The point defect Zn_Zr in zircon-type ZrSiO4 (1-in-6 replacement) was studied in r2SCAN meta-GGA, where its substitution energy equals 12.27 eV. Within GFN1-xTB (tight binding), the point defect Au_Ti in tistarite (Ti2O3) (with 6.25% gold) is found to have a density of states within about 0.4 eV of the Fermi level of 1.462 states/eV per atom.